DFT results

ordered Ge3.5Si2.5C [R3m, no. 160]; optPBE-vdW; density of states within about 0.4 eV of the Fermi energy: 0.096 states/eV per atom
B2CMg2 [C2/m, no. 12]; HSE06 (remark: doubtful); density of states within about 0.4 eV of the Fermi energy: 0.127 states/eV per atom; modulus of rigidity (Hill average): 24.69 GPa; isotropic Young's modulus in the Voigt–Reuss–Hill (VRH) scheme: 66.90 GPa; Γ-point frequency of the computational cell's topmost phonon branch: 1551 cm⁻¹; ν_VRH: 0.355; polycrystalline longitudinal sound velocity: 7.292 km s⁻¹
Co6Ga2V3Zn [Immm, no. 71]; LDA; density of states within about 0.4 eV of the Fermi energy: 0.955 states/eV per atom; spin polarization ratio near the Fermi energy: 26.23 %; maximum atom-resolved spin moment: 0.743 μ_B
CrMo8W [P-1, no. 2]; rSCAN; density of states within about 0.4 eV of the Fermi energy: 0.630 states/eV per atom
Ba2Au [P-3m1]; rVV10; density of states within about 0.4 eV of the Fermi energy: 0.866 states/eV per atom
CaIr2LaSn2 [P4mm, no. 99]; r²SCAN+rVV10+SOC; density of states within about 0.4 eV of the Fermi energy: 0.503 states/eV per atom
312 MAX phase C2GeTi3, +1.6% (0001) biaxial strain, out-of-plane dimension fixed; r²SCAN; density of states within about 0.4 eV of the Fermi energy: 0.323 states/eV per atom; strain energy: 8.938 meV atom⁻¹; average in-plane stress (tensile positive): 7.077 GPa
HfMoN3Nb [P312, no. 149]; LDA; density of states within about 0.4 eV of the Fermi energy: 0.249 states/eV per atom
Mg3NiPd2 [P4/mmm, no. 123]; r²SCAN; density of states within about 0.4 eV of the Fermi energy: 0.360 states/eV per atom; Γ-point frequency of the computational cell's topmost phonon branch: 317.6 cm⁻¹
Fe2GeLa [R-3m, no. 166]; HSE06; density of states within about 0.4 eV of the Fermi energy: 0.544 states/eV per atom; spin polarization ratio near the Fermi energy: -46.26 %; maximum atom-resolved spin moment: 2.873 μ_B
C2CrN4Nb4V [Cm, no. 8], -1.5% isotropic strain within the (100) plane; HSE06; density of states within about 0.4 eV of the Fermi energy: 0.258 states/eV per atom; strain energy: 10.67 meV atom⁻¹; average in-plane stress (tensile positive): -11.63 GPa
B4HfV [Pmmm, no. 47], superlattice, 1/1 stacking; GGA-PBEsol; density of states within about 0.4 eV of the Fermi energy: 0.371 states/eV per atom; modulus of rigidity (Hill average): 235.0 GPa; isotropic Young's modulus in the Voigt–Reuss–Hill (VRH) scheme: 547.1 GPa; isotropically averaged Drude plasma energy: 4.990 eV; directionally averaged resistivity–mean free path product: 9.922 10⁻¹⁶ Ω m²; ν_VRH: 0.164